r2SCAN gives Zn at the metal/ceramic-type coincidence boundary joining Rh(111) to the Si-terminated (111) face of 3C-SiC (solute at the most open of the Rh sites, 0.75 nm² of interface per solute, matching 4:3 surface unit cells, rotated 30°, SiC at 0.7% and 0.7% strain) (remark: not checked against measurements; an idealized interface, with no sites tried inside the SiC) an E_seg vs. substitutional solute in bulk Rh (E_seg < 0: segregation favored) of 0.18 eV. r2SCAN gives Ag segregant at the Al-terminated Rh(111)/α-Al₂O₃(0001) coincidence interface (Rh-site substitutional solute 3.2 Å off the interface plane, 1 solute per 0.75 nm², 3:1 surface-cell ratio, 30° in-plane rotation, Al₂O₃ under -2.2% and -2.2% strain) (remark: not checked against measurements; an idealized interface, with no sites tried inside the Al2O3; the cell's two interfaces act on each other across the thin layer; the host has moments that may be an artifact) an E_seg vs. substitutional solute in bulk Rh (E_seg < 0: segregation favored) of 0.00 eV. r2SCAN predicts that Zr at the Rh(111)/TaN(0001) coincidence interface with Ta-terminated WC-type TaN (1.00 nm² of interface per solute atom, surface cell ratio 16:13, relative rotation 13.9°, residual TaN strain 1.5% / 1.5%) (remark: not checked against measurements; an idealized interface, with no sites tried inside the TaN) has a ΔE_seg for the most stable segregation site, bulk Rh substitutional reference (negative = attractive) of 0.08 eV.